DFT results

| Crystal | Case | Method | Remark | Energy of adsorption, negative when adsorption is favorable [eV] |
|---|---|---|---|---|
| CH3I adsorbate on a hydroxylated α-Al2O3(0001) surface with a bridging OH coverage of 15.3 per nm² | non-dissociative adsorption, θ = 0.73 nm⁻² | r2SCAN+rVV10 | not checked against measurements | -0.45 |